{"formula": "cesium niobium molybdenum oxide (CsNbMoO6)", "sg": "#74", "xc": "HSE", "formation energy [eV per atom]": -2.31}
{"formula": "K2PdAs2", "sg": "Cmcm", "xc": "r²SCAN", "formation energy [eV per atom]": -0.62}
{"formula": "HgHCO3", "sg": "#2", "xc": "HSE06+D3", "formation energy [eV per atom]": -1.05}
{"formula": "Si(OH)F3 (trifluorosilanol)", "sg": "#7", "xc": "r2SCAN+rVV10", "formation energy [eV per atom]": -2.75}
{"formula": "HfH2Br2", "sg": "#115", "xc": "optB86b-vdW", "formation energy [eV per atom]": -0.82}
{"formula": "SnSbTe2", "sg": "R-3m", "xc": "r²SCAN", "formation energy [eV per atom]": -0.05}
{"formula": "Rb2MnF6 (rubidium hexafluoromanganate(IV))", "sg": "#225", "xc": "r²SCAN", "formation energy [eV per atom]": -3.01}
{"formula": "Ag2S (silver sulfide)", "sg": "#63", "xc": "r²SCAN", "formation energy [eV per atom]": -0.12, "expt.": "Ag2S (α): formation enthalpy -0.114 eV/atom (298.15 K)"}